Computed values

formula	space group	functional	result
CdAl2SiSb4	I-42m	r2SCAN with spin-orbit coupling	overall share of the valence edge's spins on one axis in r2SCAN 50 %; spin splitting at the conduction edge in r2SCAN 0.000 meV; linear coefficient of the conduction edge's spin splitting in r2SCAN 0.11 eV Å; share of Rashba's pattern in the conduction edge's spins in r2SCAN 0.00 %; share of the conduction edge's spins on one axis in r2SCAN 50 %; overall share of the conduction edge's spins on one axis in r2SCAN 50 %
Hf3TiO2N4	Ibca, #73	DFT-r2SCAN	volume 12.1 Å³ per atom
(20-3)-oriented Mg5Zn2O7 surface	C2/m, #12	DFT-r2SCAN	surface energy 1.01 J/m²
MnHf2O5	Cmcm	DFT-HSE06	largest atomic moment 4.14 μB; magnetisation 0.00 T; lead of parallel spins over the best other order -8 meV per magnetic atom
(10-12)-oriented Ca10(O2)(PO4)6 surface	P-3, #147	DFT-r2SCAN	surface energy 0.91 J/m²
Be7P3ON9	Pmm2, #25	DFT-HSE06	calculated band gap 4.24 eV
Sc2AlSiSe4	P-3m1, #164	DFT-HSE06	calculated least direct gap 1.58 eV; calculated band gap with spin-orbit coupling 0.95 eV; density 3.70 g/cm³; energy above competing phases 40 meV/atom
Zn3TeS2	I-4m2, #119	DFT-HSE06	calculated least direct gap 2.12 eV; calculated band gap with spin-orbit coupling 1.89 eV; density 4.72 g/cm³; energy above competing phases 55 meV/atom